Calculated properties

## monoclinic In<sub>5</sub>AlP<sub>2</sub>As<sub>4</sub> (No. 6), neutral aluminum on the indium site (Al<sub>In</sub>) (site 3 of 5), 24-atom cell
PBE results
average outward breathing displacement of the defect's nearest neighbours: -0.135 Å
largest host-atom relaxation distance: 0.154 Å

## Al4GaN5 (R3m), neutral Ga-on-Al antisite (site 2 of 4), 40-atom cell, from the pure elements
PBE+D3(BJ) results
remark: doubtful: it includes the strain energy of another functional's geometry
formation energy: 1.91 eV

## Hf<sub>2</sub>Pt<sub>2</sub>Se<sub>7</sub>S, atomically thin sheet
PBEsol results
remark: doubtful
electron affinity (EA): 4.69 eV

## zincblende SiGe
SevenNet-0 (machine-learned potential) results
average volume per atom: 21.9 Å^3/atom

## Hf<sub>2</sub>CSn MAX phase, neutral hafnium vacancy (V<sub>Hf</sub>), 32-atom cell
PBEsol results
remark: doubtful
density of states within about 0.4 eV of the Fermi energy: 0.303 states/eV per atom

## α-quartz BeF2 (P3121), (0001) surface, 7.0 Å film
r2SCAN results
remark: doubtful
electron affinity (EA): 2.14 eV

## rhombohedral metallic silver(0001) surface (No. 166), 4.7 Å film
PBE results
remark: doubtful: it includes the strain energy of another functional's geometry
surface energy: 0.68 J/m2
measured: Ag (Fm-3m): mean surface energy = 1.1 J/m²

## cubic indium mononitride(110) surface (No. 216), 3.6 Å film
LDA results
electron affinity (EA): 4.66 eV
measured: InN (P63mc): electron affinity = 5.8 eV (approximate value)